Co3Fe2Ge [P-3m1], (10-10) face, 13.8 Å film by GGA-PBEsol => net magnetization 1.6 μ_B/atom
HMnCl3 [P-1], sheet, 1 layer by DFT-LDA (remark: not the ground state) => net magnetization 1.0 μ_B/atom
NiFe4 [R-3m], (10-11) face, 4.2 Å film by r²SCAN => net magnetization 2.5 μ_B/atom
Zr2CrWTa4C8 [P-1] by r2SCAN+rVV10 => net magnetization 0.1 μ_B/atom
Cr2LaP2 [I4/mmm], (101) face, 3.6 Å film by rev-vdW-DF2 => net magnetization 0.1 μ_B/atom
NiCoFe2 [Pmmm], (110) face, 4.0 Å film by vdW-DF2 => net magnetization 1.9 μ_B/atom
Ni2Co5, film, in (001) orientation,, about 11 Å thick ({210} on the underlying cubic axes), with Ru for the outermost Co by HSE (remark: doubtful: the run may have ended in a false, metastable or unconverged electronic or spin state) => net magnetization 1.7 μ_B/atom
MnC2O6 [R-3], isolated sheet, 1 layer by PBEsol+SOC => net magnetization 0.3 μ_B/atom
NiCo2Rh [P3m1], (11-20) face, 3.8 Å film by HSE => net magnetization 1.5 μ_B/atom
InPt2Pu2 [P4/mbm] by HSE (remark: not the ground state) => net magnetization 2.1 μ_B/atom
Mn4Pt4Ni5 [I4/m] by GGA-PBEsol (remark: not the ground state) => net magnetization 1.3 μ_B/atom
Sr2Mn3As2O2 [I4/mmm], (100) surface, 7.8 Å film by GGA-PBEsol => net magnetization 1.0 μ_B/atom
Pd2Pu [Fd-3m] by HSE => net magnetization 2.0 μ_B/atom
Zn8Cr [I4/mmm] by optB86b-vdW => net magnetization 0.4 μ_B/atom
MnAgSe2 [R3m] by HISS (remark: not the ground state) => net magnetization 1.0 μ_B/atom
NiPt4Fe5 [Pmmm], (110) face, 8.6 Å film by GGA-PBEsol => net magnetization 1.7 μ_B/atom
TiAu2Cu [P4/mmm], (110) surface, 6.3 Å film by HSE (remark: doubtful) => net magnetization 0.3 μ_B/atom
VSe2 [R3m], isolated sheet, 3 layers by HISS => net magnetization 0.3 μ_B/atom
Fe2Yb [P63/mmc] by GGA-PBEsol (remark: doubtful) => net magnetization 0.9 μ_B/atom
Ru4CoAl5 [P4/mmm], (110) surface, 6.3 Å film by GGA-PBEsol => net magnetization 0.1 μ_B/atom
VSnO2 [R-3m], (11-20) surface, 9.1 Å film by HSE03 => net magnetization 0.4 μ_B/atom
SnCo2Sc [P4/mmm] by HSE => net magnetization 0.3 μ_B/atom; vs lab value: SnCo2Sc (Fm-3m): saturation moment per atom = 0.255 μB (at 4.2 or 5 K)
GaCr2C [R-3m] by r²SCAN => net magnetization 0.9 μ_B/atom
VHfS2Se2 [Cm] by HSEsol => net magnetization 0.2 μ_B/atom